Stillinger-Weber (force field) run on trigonal CdHgSe2 (P3m1), at 3 GPa finished: lowest optical phonon at the zone centre (negative if imaginary) = 59.56 cm⁻¹
DFT-PBE run on cubic AlCo (P2_13) finished: density = 5.889 g/cm³, mean distance to the nearest neighbour = 2.381 Å, lattice constant a = 4.593 Å, mean distance from the Al site to its 13 nearest neighbours = 2.637 Å; vs experimental value: AlCo (Pm-3m): density = 6.04 g/cm³
DFT-PBEsol run on rhombohedral MgSiAs2 (R-3m) finished: volume = 19 Å³/atom
PW91 run on WCu (P4/nmm), +1.6% biaxial strain in the (100) plane, other dimensions held finished: density of states within about 0.2 eV of the Fermi level = 0.558 states/eV per atom, mean Fermi velocity = 3.898 10⁵ m/s
WC run on cubic FePt (Pm-3m), constrained to the MnFe lattice finished: density of states within about 0.2 eV of the Fermi level = 1.252 states/eV per atom, mean Fermi velocity = 4.331 10⁵ m/s, spin polarisation near the Fermi level = -32.45 %, largest spin moment on one atom = 1.878 μB; vs experimental value: unstrained FePt (CuAuI type, P4/mmm): ordered moment = 2.8 μB (for Fe, 300 K, atomically ordered)
DFT-PBE run on cubic Hg4SeTe3 (P-43m) finished: shear modulus (Hill average) = 12.38 GPa, Young's modulus (Hill average) = 33.30 GPa, elastic constant C11 = 45.43 GPa, elastic constant C12 = 30.95 GPa, elastic constant C44 = 17.74 GPa, Poisson's ratio (Hill average) = 0.345
LAK run on HfTaC2 (P2/m) finished: calculated band gap = 0.0 eV
DFT-PBE run on rhombohedral Zr3Si3N8 (R-3m), constrained to the Ge3Si3N8 lattice finished: mean distance to the nearest neighbour = 1.873 Å, mean distance from the Zr site to its first shell of neighbours = 1.992 Å
DFT-PBEsol run on trigonal Cd4Sn2Se3Te3 (P3m1) (remark: doubtful) finished: mean electron effective mass = 0.19 m_e
DFT-PBEsol run on Ru4RhCo3 (Pmm2), +2% biaxial strain in the (001) plane, other dimensions held finished: density of states within about 0.2 eV of the Fermi level = 1.212 states/eV per atom, spin polarisation near the Fermi level = -0.62 %, largest spin moment on one atom = 1.210 μB, mean in-plane stress, positive in tension = 12.43 GPa
SevenNet-l3i5 (machine-learned potential) run on tetragonal HfZrPb2O6 (P4/mmm) (remark: without LO-TO splitting) finished: highest zone-center phonon frequency = 721 cm-1
HSE06@PBE run on monoclinic Zn4S3O (Cm), (010)-plane biaxial strain: +2.4%, cell clamped out of plane finished: calculated smallest direct gap = 1.679 eV
DFT-PBE run on cubic Co3La3Sb4 (I-43d) finished: lattice constant a = 9.781 Å
DFT-PBE run on trigonal HgZnSSe (P3m1), at 1.5 GPa (remark: doubtful: the gap is so narrow that the bands may be inverted) finished: mean electron effective mass = 0.04 m_e
DFT-r2SCAN run on monoclinic Ge4ScBi3Te10 (Pm), biaxially strained by +1.5% in the (001) plane finished: calculated smallest direct gap = 0.536 eV
DFT-PBEsol run on tetragonal NiCo5Fe2 (P4/mmm), +2% strain along [001], no Poisson relaxation finished: net magnetic moment = 1.7 μB/atom